DFT results

[r²SCAN] Pb4Si4Ge5C3 (Imm2, no. 44) (remark: doubtful: the cell and its end members may not have kept one structure): alloy formation enthalpy from the Amm2 parent compounds PbSiGe2 and PbSiC2 = 119.7 meV per atom
[WC] Pb2Si2GeC3 (Amm2) (remark: doubtful: it includes the strain energy of another functional's geometry): alloy formation enthalpy from the Amm2 parent compounds PbSiGe2 and PbSiC2 = 26.34 meV per atom